Calculated properties

Crystal; Symmetry; Theory; Heat of formation [eV/atom]
CaAuAs; I41md; PBEsol; -0.8
SrCaMgAsP; Cmc21; PET-OMAD-S (machine-learned potential); -1.1